First-principles data

Ti2AgAl8 (P4/mmm, #123) was studied in PBEsol, where its ΔHf equals -0.2 eV per atom.
Mg2CdHgS2Se2 (Pmm2) (+3% biaxial strain in the (010) plane) was studied in LDA, where its cell volume per atom equals 26 A^3/atom.